Within r²SCAN, the VCoSi/3C-SiC(110) metal-semiconductor junction is found to have an interfacial energy σ of 3.08 J/m². Ni on Ga2AsP(001) was studied in r²SCAN, where its interfacial energy σ equals 0.54 J/m². the CuAl₂/c-BN(001) metal-semiconductor junction was studied in r²SCAN, where its interfacial energy σ equals 2.36 J/m². Within r²SCAN, the Nb₃Pt/diamond(001) metal-semiconductor junction is found to have an interfacial energy σ of 3.58 J/m². Within r²SCAN, the Be/Si(111) metal-semiconductor junction is found to have an interfacial energy σ of 1.28 J/m². Within r²SCAN, the Rh₂Si/6H-SiC(0001) metal-semiconductor junction is found to have an interfacial energy σ of 1.33 J/m². Within r²SCAN, the NiSb/ZnTe(110) metal-semiconductor junction is found to have an interfacial energy σ of 0.83 J/m². the Ti₃Rh₅/AlP(001) metal-semiconductor junction was studied in r²SCAN, where its interfacial energy σ equals 0.93 J/m². Within r²SCAN, the CoZn₁₃/SiGe(110) metal-semiconductor junction is found to have an interfacial energy σ of 0.75 J/m². Within r²SCAN, the WP₂/ZnO(101̄0) metal-semiconductor junction is found to have an interfacial energy σ of 1.07 J/m². Within r²SCAN, the AuIn₂/In₂AsP(110) metal-semiconductor junction is found to have an interfacial energy σ of 0.66 J/m². Within r²SCAN, the ScSi/Si(001) metal-semiconductor junction is found to have an interfacial energy σ of 1.07 J/m². the TiCu₂Al/ZnTe(001) metal-semiconductor junction was studied in r²SCAN, where its interfacial energy σ equals 0.94 J/m². Within r²SCAN, the TaB/N-terminated diamond(001) metal-semiconductor junction is found to have an interfacial energy σ of 3.27 J/m². Within r²SCAN, the ZrC/AlP(110) metal-semiconductor junction is found to have an interfacial energy σ of 1.23 J/m². Within r²SCAN, YNi3 on 6H-SiC(000-1) is found to have an interfacial energy σ of 1.04 J/m².